Relaxed structures from a DFT study of BCl3 adsorbed on graphite(0001)

They can include metastable forms and reference structures, such as a clean host or a free molecule. Learned potentials proposed many of the starting structures, and made any amorphous part.

A slab (BC150Cl3), relaxed in r2SCAN+rVV10 with the first 100 atoms held:
154
Lattice="12.2736 0 0 -6.1368 10.6293 0 0 0 28" pbc="T T F"
C 0 0 5
C 2.455 0 5
C 4.909 0 5
C 7.364 0 5
C 9.819 0 5
C 0 1.417 5
C 2.455 1.417 5
C 4.909 1.417 5
C 7.364 1.417 5
C 9.819 1.417 5
C -1.227 2.126 5
C 1.227 2.126 5
C 3.682 2.126 5
C 6.137 2.126 5
C 8.591 2.126 5
C -1.227 3.543 5
C 1.227 3.543 5
C 3.682 3.543 5
C 6.137 3.543 5
C 8.591 3.543 5
C -2.455 4.252 5
C 0 4.252 5
C 2.455 4.252 5
C 4.909 4.252 5
C 7.364 4.252 5
C -2.455 5.669 5
C 0 5.669 5
C 2.455 5.669 5
C 4.909 5.669 5
C 7.364 5.669 5
C -3.682 6.378 5
C -1.227 6.378 5
C 1.227 6.378 5
C 3.682 6.378 5
C 6.137 6.378 5
C -3.682 7.795 5
C -1.227 7.795 5
C 1.227 7.795 5
C 3.682 7.795 5
C 6.137 7.795 5
C -4.909 8.503 5
C -2.455 8.503 5
C 0 8.503 5
C 2.455 8.503 5
C 4.909 8.503 5
C -4.909 9.921 5
C -2.455 9.921 5
C 0 9.921 5
C 2.455 9.921 5
C 4.909 9.921 5
C 0 0 8.342
C 2.455 0 8.342
C 4.909 0 8.342
C 7.364 0 8.342
C 9.819 0 8.342
C 1.227 0.709 8.342
C 3.682 0.709 8.342
C 6.137 0.709 8.342
C 8.591 0.709 8.342
C 11.046 0.709 8.342
C -1.227 2.126 8.342
C 1.227 2.126 8.342
C 3.682 2.126 8.342
C 6.137 2.126 8.342
C 8.591 2.126 8.342
C 0 2.834 8.342
C 2.455 2.834 8.342
C 4.909 2.834 8.342
C 7.364 2.834 8.342
C 9.819 2.834 8.342
C -2.455 4.252 8.342
C 0 4.252 8.342
C 2.455 4.252 8.342
C 4.909 4.252 8.342
C 7.364 4.252 8.342
C -1.227 4.96 8.342
C 1.227 4.96 8.342
C 3.682 4.96 8.342
C 6.137 4.96 8.342
C 8.591 4.96 8.342
C -3.682 6.378 8.342
C -1.227 6.378 8.342
C 1.227 6.378 8.342
C 3.682 6.378 8.342
C 6.137 6.378 8.342
C -2.455 7.086 8.342
C 0 7.086 8.342
C 2.455 7.086 8.342
C 4.909 7.086 8.342
C 7.364 7.086 8.342
C -4.909 8.503 8.342
C -2.455 8.503 8.342
C 0 8.503 8.342
C 2.455 8.503 8.342
C 4.909 8.503 8.342
C -3.682 9.212 8.342
C -1.227 9.212 8.342
C 1.227 9.212 8.342
C 3.682 9.212 8.342
C 6.137 9.212 8.342
C -0.049 1.388 11.7
C 2.406 1.388 11.7
C 4.861 1.388 11.711
C 7.315 1.388 11.715
C 9.77 1.388 11.711
C 1.179 2.096 11.7
C 3.633 2.096 11.708
C 6.088 2.096 11.715
C 8.543 2.096 11.715
C 10.998 2.096 11.708
C -1.276 3.514 11.712
C 1.179 3.514 11.709
C 3.633 3.514 11.712
C 6.088 3.514 11.715
C 8.543 3.514 11.715
C -0.049 4.222 11.712
C 2.406 4.222 11.712
C 4.861 4.222 11.714
C 7.315 4.222 11.715
C 9.77 4.222 11.714
C -2.503 5.64 11.712
C -0.049 5.64 11.714
C 2.406 5.64 11.714
C 4.861 5.64 11.713
C 7.315 5.64 11.711
C -1.276 6.348 11.712
C 1.179 6.348 11.714
C 3.633 6.348 11.713
C 6.088 6.348 11.708
C 8.543 6.348 11.708
C -3.731 7.765 11.7
C -1.276 7.766 11.709
C 1.179 7.766 11.714
C 3.634 7.766 11.71
C 6.088 7.765 11.701
C -2.504 8.474 11.7
C -0.049 8.474 11.712
C 2.406 8.474 11.713
C 4.861 8.474 11.701
C 7.315 8.473 11.698
C -4.958 9.891 11.699
C -2.503 9.891 11.699
C -0.049 9.891 11.712
C 2.406 9.891 11.713
C 4.861 9.891 11.701
C -3.73 10.6 11.697
C -1.276 10.6 11.707
C 1.179 10.6 11.714
C 3.633 10.6 11.709
C 6.087 10.6 11.698
B -4.933 9.898 15.049
Cl 1.194 1.009 15.063
Cl -3.42 9.037 15.062
Cl 5.838 9.018 15.065

A slab (BC150Cl3), relaxed in r2SCAN+rVV10 with the first 100 atoms held:
154
Lattice="12.2736 0 0 -6.1368 10.6293 0 0 0 28" pbc="T T F"
C 0 0 5
C 2.455 0 5
C 4.909 0 5
C 7.364 0 5
C 9.819 0 5
C 0 1.417 5
C 2.455 1.417 5
C 4.909 1.417 5
C 7.364 1.417 5
C 9.819 1.417 5
C -1.227 2.126 5
C 1.227 2.126 5
C 3.682 2.126 5
C 6.137 2.126 5
C 8.591 2.126 5
C -1.227 3.543 5
C 1.227 3.543 5
C 3.682 3.543 5
C 6.137 3.543 5
C 8.591 3.543 5
C -2.455 4.252 5
C 0 4.252 5
C 2.455 4.252 5
C 4.909 4.252 5
C 7.364 4.252 5
C -2.455 5.669 5
C 0 5.669 5
C 2.455 5.669 5
C 4.909 5.669 5
C 7.364 5.669 5
C -3.682 6.378 5
C -1.227 6.378 5
C 1.227 6.378 5
C 3.682 6.378 5
C 6.137 6.378 5
C -3.682 7.795 5
C -1.227 7.795 5
C 1.227 7.795 5
C 3.682 7.795 5
C 6.137 7.795 5
C -4.909 8.503 5
C -2.455 8.503 5
C 0 8.503 5
C 2.455 8.503 5
C 4.909 8.503 5
C -4.909 9.921 5
C -2.455 9.921 5
C 0 9.921 5
C 2.455 9.921 5
C 4.909 9.921 5
C 0 0 8.342
C 2.455 0 8.342
C 4.909 0 8.342
C 7.364 0 8.342
C 9.819 0 8.342
C 1.227 0.709 8.342
C 3.682 0.709 8.342
C 6.137 0.709 8.342
C 8.591 0.709 8.342
C 11.046 0.709 8.342
C -1.227 2.126 8.342
C 1.227 2.126 8.342
C 3.682 2.126 8.342
C 6.137 2.126 8.342
C 8.591 2.126 8.342
C 0 2.834 8.342
C 2.455 2.834 8.342
C 4.909 2.834 8.342
C 7.364 2.834 8.342
C 9.819 2.834 8.342
C -2.455 4.252 8.342
C 0 4.252 8.342
C 2.455 4.252 8.342
C 4.909 4.252 8.342
C 7.364 4.252 8.342
C -1.227 4.96 8.342
C 1.227 4.96 8.342
C 3.682 4.96 8.342
C 6.137 4.96 8.342
C 8.591 4.96 8.342
C -3.682 6.378 8.342
C -1.227 6.378 8.342
C 1.227 6.378 8.342
C 3.682 6.378 8.342
C 6.137 6.378 8.342
C -2.455 7.086 8.342
C 0 7.086 8.342
C 2.455 7.086 8.342
C 4.909 7.086 8.342
C 7.364 7.086 8.342
C -4.909 8.503 8.342
C -2.455 8.503 8.342
C 0 8.503 8.342
C 2.455 8.503 8.342
C 4.909 8.503 8.342
C -3.682 9.212 8.342
C -1.227 9.212 8.342
C 1.227 9.212 8.342
C 3.682 9.212 8.342
C 6.137 9.212 8.342
C 0.063 0.045 11.697
C 2.519 0.044 11.699
C 4.973 0.044 11.709
C 7.428 0.044 11.714
C 9.883 0.044 11.707
C 0.064 1.462 11.7
C 2.519 1.462 11.701
C 4.973 1.461 11.712
C 7.428 1.461 11.716
C 9.883 1.461 11.711
C -1.163 2.17 11.708
C 1.291 2.17 11.701
C 3.746 2.17 11.709
C 6.201 2.17 11.716
C 8.656 2.17 11.715
C -1.163 3.587 11.712
C 1.291 3.587 11.71
C 3.746 3.587 11.713
C 6.201 3.587 11.715
C 8.656 3.587 11.715
C -2.391 4.296 11.714
C 0.064 4.296 11.713
C 2.519 4.296 11.713
C 4.974 4.296 11.714
C 7.428 4.296 11.715
C -2.391 5.713 11.712
C 0.064 5.713 11.714
C 2.519 5.713 11.714
C 4.974 5.713 11.711
C 7.428 5.713 11.71
C -3.618 6.422 11.707
C -1.163 6.422 11.712
C 1.291 6.422 11.714
C 3.746 6.422 11.712
C 6.201 6.422 11.707
C -3.618 7.839 11.699
C -1.164 7.839 11.709
C 1.291 7.839 11.714
C 3.746 7.839 11.708
C 6.201 7.839 11.698
C -4.845 8.547 11.696
C -2.391 8.548 11.7
C 0.064 8.548 11.713
C 2.519 8.548 11.712
C 4.974 8.548 11.698
C -4.845 9.965 11.698
C -2.391 9.965 11.701
C 0.064 9.965 11.713
C 2.519 9.965 11.712
C 4.973 9.965 11.698
B -4.869 9.925 15.047
Cl 1.267 1.036 15.063
Cl -3.36 9.056 15.061
Cl 5.897 9.055 15.058

A slab (BC150Cl3), relaxed in r2SCAN+rVV10 with the first 100 atoms held:
154
Lattice="12.2736 0 0 -6.1368 10.6293 0 0 0 28" pbc="T T F"
C 0 0 5
C 2.455 0 5
C 4.909 0 5
C 7.364 0 5
C 9.819 0 5
C 0 1.417 5
C 2.455 1.417 5
C 4.909 1.417 5
C 7.364 1.417 5
C 9.819 1.417 5
C -1.227 2.126 5
C 1.227 2.126 5
C 3.682 2.126 5
C 6.137 2.126 5
C 8.591 2.126 5
C -1.227 3.543 5
C 1.227 3.543 5
C 3.682 3.543 5
C 6.137 3.543 5
C 8.591 3.543 5
C -2.455 4.252 5
C 0 4.252 5
C 2.455 4.252 5
C 4.909 4.252 5
C 7.364 4.252 5
C -2.455 5.669 5
C 0 5.669 5
C 2.455 5.669 5
C 4.909 5.669 5
C 7.364 5.669 5
C -3.682 6.378 5
C -1.227 6.378 5
C 1.227 6.378 5
C 3.682 6.378 5
C 6.137 6.378 5
C -3.682 7.795 5
C -1.227 7.795 5
C 1.227 7.795 5
C 3.682 7.795 5
C 6.137 7.795 5
C -4.909 8.503 5
C -2.455 8.503 5
C 0 8.503 5
C 2.455 8.503 5
C 4.909 8.503 5
C -4.909 9.921 5
C -2.455 9.921 5
C 0 9.921 5
C 2.455 9.921 5
C 4.909 9.921 5
C 0 0 8.342
C 2.455 0 8.342
C 4.909 0 8.342
C 7.364 0 8.342
C 9.819 0 8.342
C 1.227 0.709 8.342
C 3.682 0.709 8.342
C 6.137 0.709 8.342
C 8.591 0.709 8.342
C 11.046 0.709 8.342
C -1.227 2.126 8.342
C 1.227 2.126 8.342
C 3.682 2.126 8.342
C 6.137 2.126 8.342
C 8.591 2.126 8.342
C 0 2.834 8.342
C 2.455 2.834 8.342
C 4.909 2.834 8.342
C 7.364 2.834 8.342
C 9.819 2.834 8.342
C -2.455 4.252 8.342
C 0 4.252 8.342
C 2.455 4.252 8.342
C 4.909 4.252 8.342
C 7.364 4.252 8.342
C -1.227 4.96 8.342
C 1.227 4.96 8.342
C 3.682 4.96 8.342
C 6.137 4.96 8.342
C 8.591 4.96 8.342
C -3.682 6.378 8.342
C -1.227 6.378 8.342
C 1.227 6.378 8.342
C 3.682 6.378 8.342
C 6.137 6.378 8.342
C -2.455 7.086 8.342
C 0 7.086 8.342
C 2.455 7.086 8.342
C 4.909 7.086 8.342
C 7.364 7.086 8.342
C -4.909 8.503 8.342
C -2.455 8.503 8.342
C 0 8.503 8.342
C 2.455 8.503 8.342
C 4.909 8.503 8.342
C -3.682 9.212 8.342
C -1.227 9.212 8.342
C 1.227 9.212 8.342
C 3.682 9.212 8.342
C 6.137 9.212 8.342
C 0.131 1.384 11.714
C 2.586 1.384 11.718
C 5.041 1.384 11.717
C 7.495 1.384 11.713
C 9.95 1.383 11.71
C -1.096 2.092 11.714
C 1.359 2.092 11.717
C 3.813 2.092 11.718
C 6.268 2.092 11.716
C 8.723 2.092 11.714
C -1.096 3.51 11.716
C 1.359 3.51 11.715
C 3.813 3.51 11.714
C 6.268 3.51 11.716
C 8.723 3.51 11.717
C -2.323 4.218 11.717
C 0.131 4.218 11.714
C 2.586 4.218 11.711
C 5.041 4.218 11.712
C 7.495 4.218 11.716
C -2.323 5.636 11.717
C 0.132 5.636 11.711
C 2.586 5.635 11.703
C 5.041 5.635 11.705
C 7.495 5.636 11.713
C -3.551 6.344 11.716
C -1.096 6.344 11.714
C 1.359 6.344 11.702
C 3.813 6.343 11.701
C 6.268 6.344 11.705
C -3.551 7.761 11.715
C -1.096 7.761 11.714
C 1.358 7.761 11.7
C 3.813 7.761 11.701
C 6.268 7.761 11.704
C -4.778 8.47 11.711
C -2.323 8.47 11.716
C 0.131 8.47 11.709
C 2.585 8.47 11.698
C 5.041 8.47 11.7
C -4.778 9.887 11.714
C -2.323 9.887 11.717
C 0.131 9.887 11.712
C 2.586 9.887 11.699
C 5.041 9.887 11.702
C -6.006 10.596 11.71
C -3.551 10.596 11.717
C -1.096 10.596 11.716
C 1.359 10.596 11.708
C 3.813 10.596 11.7
Cl 2.277 6.926 15.064
Cl 5.293 6.973 15.07
B 3.771 7.82 15.051
Cl 3.745 9.561 15.061

A slab (C150), relaxed in r2SCAN+rVV10 with the first 100 atoms held:
150
Lattice="12.2736 0 0 -6.1368 10.6293 0 0 0 24" pbc="T T F"
C 0 0 5
C 2.455 0 5
C 4.909 0 5
C 7.364 0 5
C 9.819 0 5
C 0 1.417 5
C 2.455 1.417 5
C 4.909 1.417 5
C 7.364 1.417 5
C 9.819 1.417 5
C -1.227 2.126 5
C 1.227 2.126 5
C 3.682 2.126 5
C 6.137 2.126 5
C 8.591 2.126 5
C -1.227 3.543 5
C 1.227 3.543 5
C 3.682 3.543 5
C 6.137 3.543 5
C 8.591 3.543 5
C -2.455 4.252 5
C 0 4.252 5
C 2.455 4.252 5
C 4.909 4.252 5
C 7.364 4.252 5
C -2.455 5.669 5
C 0 5.669 5
C 2.455 5.669 5
C 4.909 5.669 5
C 7.364 5.669 5
C -3.682 6.378 5
C -1.227 6.378 5
C 1.227 6.378 5
C 3.682 6.378 5
C 6.137 6.378 5
C -3.682 7.795 5
C -1.227 7.795 5
C 1.227 7.795 5
C 3.682 7.795 5
C 6.137 7.795 5
C -4.909 8.503 5
C -2.455 8.503 5
C 0 8.503 5
C 2.455 8.503 5
C 4.909 8.503 5
C -4.909 9.921 5
C -2.455 9.921 5
C 0 9.921 5
C 2.455 9.921 5
C 4.909 9.921 5
C 0 0 8.342
C 2.455 0 8.342
C 4.909 0 8.342
C 7.364 0 8.342
C 9.819 0 8.342
C 1.227 0.709 8.342
C 3.682 0.709 8.342
C 6.137 0.709 8.342
C 8.591 0.709 8.342
C 11.046 0.709 8.342
C -1.227 2.126 8.342
C 1.227 2.126 8.342
C 3.682 2.126 8.342
C 6.137 2.126 8.342
C 8.591 2.126 8.342
C 0 2.834 8.342
C 2.455 2.834 8.342
C 4.909 2.834 8.342
C 7.364 2.834 8.342
C 9.819 2.834 8.342
C -2.455 4.252 8.342
C 0 4.252 8.342
C 2.455 4.252 8.342
C 4.909 4.252 8.342
C 7.364 4.252 8.342
C -1.227 4.96 8.342
C 1.227 4.96 8.342
C 3.682 4.96 8.342
C 6.137 4.96 8.342
C 8.591 4.96 8.342
C -3.682 6.378 8.342
C -1.227 6.378 8.342
C 1.227 6.378 8.342
C 3.682 6.378 8.342
C 6.137 6.378 8.342
C -2.455 7.086 8.342
C 0 7.086 8.342
C 2.455 7.086 8.342
C 4.909 7.086 8.342
C 7.364 7.086 8.342
C -4.909 8.503 8.342
C -2.455 8.503 8.342
C 0 8.503 8.342
C 2.455 8.503 8.342
C 4.909 8.503 8.342
C -3.682 9.212 8.342
C -1.227 9.212 8.342
C 1.227 9.212 8.342
C 3.682 9.212 8.342
C 6.137 9.212 8.342
C -0.021 1.338 11.706
C 2.434 1.338 11.706
C 4.889 1.338 11.706
C 7.343 1.338 11.706
C 9.798 1.338 11.706
C 1.207 2.046 11.706
C 3.661 2.046 11.706
C 6.116 2.046 11.706
C 8.571 2.046 11.706
C 11.025 2.046 11.706
C -1.248 3.464 11.706
C 1.207 3.464 11.706
C 3.661 3.464 11.706
C 6.116 3.464 11.706
C 8.571 3.464 11.706
C -0.021 4.172 11.706
C 2.434 4.172 11.706
C 4.889 4.172 11.706
C 7.343 4.172 11.706
C 9.798 4.172 11.706
C -2.476 5.59 11.706
C -0.021 5.59 11.706
C 2.434 5.59 11.706
C 4.889 5.59 11.706
C 7.343 5.59 11.706
C -1.248 6.298 11.706
C 1.207 6.298 11.706
C 3.661 6.298 11.706
C 6.116 6.298 11.706
C 8.571 6.298 11.706
C -3.703 7.715 11.706
C -1.248 7.715 11.706
C 1.207 7.715 11.706
C 3.661 7.715 11.706
C 6.116 7.715 11.706
C -2.476 8.424 11.706
C -0.021 8.424 11.706
C 2.434 8.424 11.706
C 4.889 8.424 11.706
C 7.343 8.424 11.706
C -4.93 9.841 11.706
C -2.476 9.841 11.706
C -0.021 9.841 11.706
C 2.434 9.841 11.706
C 4.889 9.841 11.706
C -3.703 10.55 11.706
C -1.248 10.55 11.706
C 1.207 10.55 11.706
C 3.661 10.55 11.706
C 6.116 10.55 11.706
